added K atom in a-Ta39Al14N47, initial guess: largest voids, structure relaxed, mean across sites by PBEsol on r²SCAN geometries (remark: not checked against measurements; a learned potential made the glass) -> solution energy referenced to bulk K 1.96 eV
Cu3Al (Pmmn), isolated [001] nanowire with a diameter of 0.74 nm, made, 16 atoms per axial period (Al4Cu12), b longer than a, at 300 K, conduction along the wire axis by RPBE on rescaled r²SCAN geometries (remark: not checked against measurements) -> G_ball 4.65 G₀, ballistic conductance per unit area 0.801 ×10¹⁵ S/m², specific ballistic conductance (G/A) divided by its bulk value 0.855, conductivity ratio σ/σ_bulk assuming equal, constant relaxation times 0.675
Si_Sn in free-standing puckered monolayer SnS by hybrid DFT (HSE06) (remark: the same atoms are lower as another defect; such values missed their lab check) -> double donor level (2+/+) above Ev 0.21 eV, double donor level (2+/+) below Ec 2.02 eV, ε(+2/+1) vs. vacuum -5.00 eV, donor level (+/0) above Ev 0.66 eV, donor level (+/0) below Ec 1.57 eV, ε(+1/0) vs. vacuum -4.55 eV
amorphous In-Ga-O with In:Ga = 3:1, In atom (bonded to 6 O; 2.97 Å from the defect) at interstitial H (charge -1; as a hydroxyl; nearest metals Ga at 2.4 Å, In at 2.6 Å, In at 2.7 Å, In at 2.8 Å and In at 2.9 Å) by HSE06 on r²SCAN geometries (remark: such values missed their lab check, which had only other elements; a learned potential made the glass; metals trap two of the electrons, and in HSE06 such forms are almost never as stable as charge +1; includes a lasting rearrangement of the glass; the sign means little, as η is near 1) -> C_Q (e²qQ/h) of ¹¹⁵In 243 MHz
amorphous HfO2 with fluorine, reconstructed, recoil ejection of HfF from the surface, one trajectory at a recoil energy of 26.12 eV, collective outward-normal kick to HfF including bridging ligands, 4 Hf-O, 2 Hf-F and 1 F-Hf surface bonds, Hf 3.49 Å below the highest atom, 1.19 nm² cell, 0 K, departing species defined as the kicked atoms and any ligands hanging on them, excluding any that split off by r²SCAN molecular dynamics (remark: a learned potential made the glass) -> maximum restoring force on the departing fragment 8.63 eV/Å, rise of the departing fragment at the peak restoring force 0.95 Å
zinc-blende Si0.5Ge0.5, Si-site Nb, an ordered alloy, charge -1, spin 1, about Td symmetry, nucleus: Si with 4 Ge at 2.39 to 2.40 Å, 7.87 Å from the atom with the most spin, mean of 12 alike by DD-PBE0 on HSE06 geometries (remark: the isotropic part lacks core polarization) -> ²⁹Si isotropic hyperfine coupling constant -1.18 MHz, A_dip(²⁹Si) (A∥ = A_iso + 2A_dip) 0.08 MHz
the aqueous cleavage of the Si-O bond of Si(C6H5)(OH)2-OSiH3 (a cluster model of a low-k film or a silane's monolayer) by HF2⁻, 3 further explicit waters, etchant at 1 mol/L, associative path by ωB97M-V/C-PCM//B3LYP-D4 (remark: this method missed its lab check; the change with temperature is unreliable) -> log₁₀(k_TST/s⁻¹) per bond (80 °C, [etchant] = 1 M) 3.6
gaseous NbF5(thf), name: pentafluoro(tetrahydrofuran)niobium by ωB97M-V//ωB97X-D3(BJ) -> E⁺(R_cation) − E⁺(R_neutral) for a cation made of weakly interacting fragments -0.98 eV, change in anion energy upon geometry optimization from the neutral structure -0.83 eV
aqueous-phase scission of the silicon–oxygen bond in Si(OSiH3)F2-OSiH3 (a molecular model for SiO2) by the OH⁻ ion, no explicit water beyond the model, etchant concentration 1 mol·L⁻¹, associative mechanism by LC-ωPBE-D3(BJ)/SMD//B3LYP-D4 (remark: this method missed its lab check; with so few waters the barrier may be far off) -> Gibbs free energy barrier at 25 °C (largest rise from the reactants or any preceding minimum) 75.9 kJ/mol, log₁₀(k_TST/s⁻¹) per bond (25 °C, [etchant] = 1 M) -0.5
SH + H on Ge(100)-(2×1), one each per dimer, SH same-side along the row, recoil ejection of H from the surface, outward normal impulse on the hydrogen atom, bound to 1 surface germanium atom and recessed 0.89 Å from the highest atom, recoil energy 3.314 eV, one trajectory in a 1.28 nm² cell at 0 K by r²SCAN molecular dynamics -> restoring force on H at 2.26 fs 2.69 eV/Å, restoring force on H at 5.28 fs 2.18 eV/Å, restoring force on H at 9.8 fs 0.69 eV/Å, restoring force on H at 16.14 fs 0.28 eV/Å
MgO (Fm-3m), Ga on Mg's site next to interstitial H, charge +1, spin 1/2, about C4v symmetry, nucleus: Mg with 6 O at 1.93 to 2.12 Å, 2.97 Å from the atom with the most spin by PBEsol on HSE06 geometries (remark: this charge is never the stable one) -> ²⁵Mg NQCC -6.10 MHz, Voronoi atomic spin population ρ 0.012 electrons
ligand redistribution SnHCl(g) + AlH3(g) → SnH2(g) + AlH2Cl(g) by ωB97X-D3(BJ) -> Sn–Cl interatomic distance for the bond that reacts in the first reactant 2.36 Å, Mayer bond order (MBO) of the reactive Sn–Cl bond in the first reactant 0.99, atomic charge of Sn in the first reactant from Hirshfeld population analysis 0.39 e, length of the aluminum–hydrogen bond that reacts in the second reactant 1.59 Å, Mayer bond order of the reacting Al-H bond in the second reactant 0.95, q_Hirshfeld(Al) in reactant 2 0.49 e
the reaction HfCp2(NH)Cl* + H* → HfCp2(NH)* + HCl* on Hf/N-terminated HfN(100) by harmonic transition-state theory on optB88-vdW//rev-vdW-DF2 (remark: the same calculation in rev-vdW-DF2 missed its lab check on barriers; the barrier may be far too high, as the path may not begin at the reactant's lowest pose; the path's real top is probably higher; probably too high; only an estimate, as no saddle converged; a reactant or product has no intact minimum) -> base-10 logarithm of the per-site forward rate constant in s⁻¹ at 200 °C and unit coverages -24.4, base-10 logarithm of the per-site forward rate constant in s⁻¹ at 300 °C and unit coverages -17.4, base-10 logarithm of the per-site forward rate constant in s⁻¹ at 400 °C and unit coverages -12.4
InGaZnO4 (P2/m), Ga-site W, Ga and Zn ordered in rows, charge +2, spin 1/2, about Cs symmetry, nucleus: W with 5 O at 1.84 to 2.11 Å, part of the defect and with the most spin by DD-PBE0 on HSE06 geometries (remark: transition-metal guests' couplings missed their lab check; sensitive to the k-mesh; much of the isotropic part may be the PAW potential's error; the PAW potential made test molecules' isotropic parts too large; the orbital term is left out, and may be large; the isotropic part lacks core polarization) -> A_iso(¹⁸³W) -170 MHz
Si-I, substitutional Rh, charge state q = 0, spin S = 1/2, defect density 1×10²⁰ cm⁻³ by PBEsol (partly with r²SCAN force constants) + T-matrix and Boltzmann transport (remark: the same calculation in r2SCAN missed its lab check; leaves out scattering by the defect's spin or reorientation; rough, as its electronic state depends on the k-points) -> lattice thermal conductivity at 300 K with a boundary scattering length of 20 nm 10.9 W/(m·K), lattice thermal conductivity at 300 K with a boundary scattering length of 100 nm 18.7 W/(m·K), lattice thermal conductivity at 300 K with a boundary scattering length of 1000 nm 25.5 W/(m·K)
amorphous In-Zn-O with In:Zn = 1:3, hydroxyl's O at interstitial H (charge +1) by LAK ΔSCF on r²SCAN geometries (remark: a learned potential made the glass; some sites include a lasting rearrangement of the glass) -> 1-sigma scatter of the oxygen 1s core-electron binding energy shift (ΔCEBE) across 31 sites 0.44 eV
C54-TiSi2(001), restructured from the clean surface, after adsorbing 3.8 S per nm², simulation cell with a 1.57 nm² cross-section parallel to the surface by r²SCAN+rVV10 (remark: a rebuilt layer, which a real surface needn't reach; from a provisional projection) -> initial average ICOHP of the back bonds to silicon and titanium left intact by the modification, for surface titanium that binds 1 of the introduced sulfur atoms -1.87 eV, post-modification mean ICOHP of intact back-bonds to Si and Ti at surface Ti sites with 1 added S -1.70 eV
amorphous In-Ga oxide (In:Ga = 2:1), Ga atom (neighbours O at 1.88, 1.91, 1.96 and 2.21 Å; H at 1.56 Å; nearest metal Ga at 2.79 Å; 1.56 Å from the defect) at interstitial H (charge -1; as H on metal; nearest metals Ga at 1.6 Å, In at 2.1 Å, Ga at 3.0 Å, Ga at 3.1 Å and Ga at 3.4 Å) by LAK ΔSCF on r²SCAN geometries (remark: not checked against measurements; a learned potential made the glass; usually not the lowest form at this charge; without the cell's charged background, about 0.2 eV higher per unit of positive charge) -> Ga 2p chemical shift in binding energy, referenced to the average of all Ga sites in the defect-free film -0.68 eV
clean (110)-oriented In0.5Ga0.5As surface, surface Ga atom (bonded to 3 As, and to C of the adsorbate; 0.2 Å below the adsorbate-free surface's top heavy atom) beside reacted GaMe3 (split into C2H6Ga (on As) and CH3 (on Ga)), adsorbed at a surface density of 0.69 × 10¹⁴ per cm² by r²SCAN ΔSCF on r²SCAN+rVV10 geometries (remark: its lab check passed, but had no case like this; the alloy is an ordered stand-in; its calibration, in a metal, may not carry over; other products may be lower) -> binding energy Eb of the gallium 2p3/2 level with respect to the vacuum level of the surface without adsorbates (calibrated to one measured line) 1121.37 eV
[Ga(C5H8NO2)(H2O)4]²⁺ complex in water, octahedral, singlet, ligand bound by 1 amine N and 1 carboxyl O; ligand, in any protonation state: L-prolinate by B3LYP-D4/C-PCM with no outer waters -> Ga–O(carboxyl) distance 1.926 Å, d(Ga–N_amine) 2.039 Å, shortest bond distance between gallium and an aqua ligand 2.025 Å, d_max(Ga–OH2) 2.049 Å
isolated Bi adatom at the A-type step (square microfacet) of Re(0001) by DFT-PBEsol (remark: the same calculation in r2SCAN+rVV10 missed its lab check on barriers) -> Ea for hopping on the upper terrace 0.070 eV, Ea for hopping along the step foot 0.717 eV, activation energy for hopping down over the step edge, starting at the upper edge 0.336 eV, ESB for a descending hop (descent transition state relative to terrace transition state) 0.363 eV
amorphous In-Ga-Zn oxide (In:Ga:Zn = 5:1:6), Zn atom (bonded to 4 O; 3.40 Å from the defect) at interstitial H (charge +1; as a hydroxyl; nearest metals In at 2.4 Å, Zn at 2.5 Å, In at 2.6 Å, In at 2.7 Å and In at 3.0 Å) by DFT (r2SCAN) (remark: such values missed their lab check; a learned potential made the glass) -> ⁶⁷Zn quadrupolar coupling constant C_Q 28.3 MHz, electric field gradient asymmetry parameter 0.32
Cr3Si (Pm-3n), randomly placed Si atoms on Cr sites, 6.2 per 100 lattice sites, or 8% of the Cr sites, begun with parallel moments, atoms at rest, averaged over directions by PBEsol + Kubo-Greenwood -> ρ0↑ (↑ = spin parallel to the starting moments) 150 micro-ohm cm, single-spin-channel residual resistivity ρ0 (spin antiparallel to the initial magnetisation) 150 micro-ohm cm
diffusion of Zn through the fcc Ir lattice by DFT (r2SCAN) (remark: this method missed its lab check) -> energy of Zn in the substitutional position above its ground-state configuration there 0.00 eV, relative stability of the Zn_Ir–V_Ir pair (energy above the most stable Zn state there) 1.63 eV
the reaction Ti(C6H6)2(g) + 2 SiHCl3(g) → TiSi(s) + 2 C6H6(g) + SiCl4(g) + 2 HCl(g) by rev-vdW-DF2 (remark: this method missed its lab check, putting depositions too far uphill) -> electronic energy change of the reaction, ΔE 0.04 eV, free energy of reaction, ΔGr, at 200 °C and a partial pressure of 1 bar for each gas -1.12 eV, free energy of reaction, ΔGr, at 300 °C and a partial pressure of 1 bar for each gas -1.35 eV, free energy of reaction, ΔGr, at 400 °C and a partial pressure of 1 bar for each gas -1.59 eV
an isolated pair of neutral Fe and Y atoms, lowest electronic state found, head-on collision, by centre-of-mass energy by scalar-relativistic CCSD(T) (remark: not checked against measurements) -> turning-point distance for a collision energy of 30 eV 1.226 Å, turning-point distance for a collision energy of 100 eV 0.998 Å, turning-point distance for a collision energy of 300 eV 0.797 Å
2H-AlN, Al-site Cr, charge +2, spin 1/2, about Cs symmetry, nucleus: N with 1 Cr at 1.81 Å and 3 Al at 1.97 to 1.98 Å, 1.81 Å from the atom with the most spin by r²SCAN on HSE06 geometries -> ¹⁴N NQCC -0.98 MHz, Voronoi atomic spin population ρ -0.005 electrons
Sr,Nb-codoped polar orthorhombic ZrO2 (Pca2₁) with 6.25% Sr and 12.5% Nb on the cation sites, all stresses relaxed to zero, one SQS model Zr26Nb4Sr2O64, homogeneous (not domain-wall) switching with polar and spacer layers swapped by DFT (r2SCAN) (remark: the same calculation in r2SCAN+rVV10 missed its lab check; real films switch at far lower fields) -> intrinsic Ec from the steepest slope of the path (forward) 5.6 MV/cm, intrinsic switching field from the maximum slope of the energy path, backward 6.3 MV/cm
gas-phase dissociation VO(OEt)3⁻ → V(OEt)3⁻ + O by ωB97M-V//ωB97X-D3(BJ) (remark: not checked against measurements) -> E_diss at 0 K 6.58 eV
PtAl2 (Fm-3m), P at an interstitial site, most stable, P-for-Pt kick-out, P surrounded by 8 Al, host Pt relaxed off lattice sites, μ_P from PH3 with loss of H2 by DFT (r2SCAN) (remark: not checked against measurements; the lowest interstitial has a host atom off its site, which may take a high barrier to reach; in the undisturbed crystal it would dissolve less, bind to vacancies much more strongly and perhaps move faster) -> heat of solution without zero-point correction 0.07 eV, E_sol (with ZPE) -0.13 eV
the aqueous reaction HF + Sc(OH)2(NHScF2(H2O))(H2O) → Sc(OH)2(NH2)(H2O) + ScF3(H2O), undissociated molecules at 1 mol/L in pure water, no explicit solvent by ωB97M-V/SMD//B3LYP-D4 (remark: checked against only a few measurements; the continuum hydrates HF too weakly) -> change in Gibbs energy on reaction at 25 °C -113.5 kJ/mol, electronic energy difference ΔEel (products minus reactants) -99.7 kJ/mol
the reaction ZrCp2Cl2* + Al(C2H5)3* → Al(C2H5)3Cl* + ZrCp2Cl* on Al-terminated D023-ZrAl3(110) by rev-vdW-DF2 -> breaking Zr-Cl bond distance at the TS 3.24 Å, forming Cl-Al bond distance at the TS 3.87 Å, magnitude of the TS imaginary frequency with the slab atoms held fixed 83 1/cm, net adsorbate charge at the transition state from Bader analysis -0.91 e, ZPE(TS) − ZPE(reactant state) 0.00 eV